Calculated properties

| formula | functional | remark | standard deviation over sites beside voids of the energy as two hydroxyls less that as the whole molecule [eV] |
|---|---|---|---|
| one added water molecule (whole or as two hydroxyls) in amorphous InGaZnO4 | HISS | a learned potential made the glass; not checked against measurements, and a related check on crystals missed | 0.29 |